Calculations on SnSi3 (P3m1) with r²SCAN yield an a of 4.027 Å, a unit-cell edge length c of 6.693 Å, a crystallographic density Dx of 3.586 g/cc and a mean NN distance of 2.423 Å.

Calculations on SrCa3S4 (P4/mmm, tetragonal) (under uniaxial strain of +0.75% in the [110] direction) with BEEF-vdW yield a lowest zone-centre optic mode frequency (negative when imaginary) of 72.98 1/cm.

With HSE06, we obtain for RuNiGaMg (Pmmm) a lowest zone-centre optic mode frequency (negative when imaginary) of 141.6 1/cm.

With LDA, we obtain for Zn5STe4 (I-4, tetragonal) a directionally averaged hole effective mass (harmonic mean) of 0.226 m₀, a shear modulus (VRH average) of 28.26 GPa, a polycrystalline Young's modulus (Hill) of 73.30 GPa, an elastic constant C11 of 91.86 GPa and an elastic constant C12 of 40.86 GPa.

With PBEsol+D3, we obtain for Sr2SiF8 (C2/m, monoclinic) an E_form of -3.77 eV/atom.

Calculations on Ba2N2Br (C2/c, monoclinic) (under uniaxial strain of -2.4% in the [100] direction) with PET-MAD-S 1.6 (machine-learned potential) (remark: without LO-TO splitting) yield an ω_max(Γ) of 1349 1/cm.

Calculations on Mg5STe4 (I-4m2, tetragonal) with PBEsol+D3(BJ) yield a directionally averaged hole effective mass (harmonic mean) of 0.493 m₀, a shear modulus (VRH average) of 11.28 GPa, a polycrystalline Young's modulus (Hill) of 31.08 GPa, an elastic constant C11 of 64.99 GPa and an elastic constant C12 of 33.11 GPa.

With r2SCAN+rVV10, we obtain for PdAu5 (Cmmm) a DOS within ~0.2 eV of EF of 0.294 states/eV per atom.

Calculations on MgSc2O4 (Cmcm) with r²SCAN yield a lowest zone-centre optic mode frequency (negative when imaginary) of -43.10 1/cm, an average ε∞ of 4.160 and a long-wavelength refractive index n∞ averaged over polarisation directions of 2.040.

With HSE06, we obtain for YCo2P2 (I4/mmm, tetragonal) (-2.4% biaxial strain parallel to (100)) an atomic volume of 13.2 Å^3/atom.

Calculations on CuNi4AlP (P4/mmm, tetragonal) (in the PdNi4AlP lattice) with vdW-DF3-opt1 yield a calculated energy gap of 0.00 eV.

Experiment gives unstrained SnTe (Fm-3m) a band gap of 0.18 eV. Calculations on SnTe (Pnma) (-1% biaxial strain in the (100) plane) with HISS+SOC yield a calculated energy gap of 0.28 eV.

Calculations on HfV3Ga2C2 (P3m1, trigonal) (in the HfV3Al2C2 lattice) with HSE06 yield a calculated energy gap of 0.00 eV.

With r²SCAN, we obtain for CaOF (C2/m, monoclinic) an atomic volume of 13.2 Å^3/atom.

With r²SCAN, we obtain for Mg5CdTe2SSe3 (Pmm2, orthorhombic) an atomic volume of 22.4 Å^3/atom.

Calculations on Zr6PtBi2 (P-62m) with OFR2 yield a calculated energy gap of 0.00 eV.